DFT results

PET-OMAD-S (machine-learned potential) predicts that In2BPSb2 (I-4m2) has an elastic constant C44 of 37.03 GPa, a Poisson's ratio (Hill average) of 0.311, a Vickers hardness (empirical estimate) of 4.068 GPa, a longitudinal speed of sound in a polycrystal of 4.182 km/s, a transverse speed of sound in a polycrystal of 2.191 km/s and an elastic Debye temperature of 248.2 K.
PBEsol gives rock-salt barium monotelluride an elastic constant C44 of 11.03 GPa, a Poisson's ratio (Hill average) of 0.266, a longitudinal speed of sound in a polycrystal of 3.270 km/s, a transverse speed of sound in a polycrystal of 1.846 km/s and an elastic Debye temperature of 176.0 K.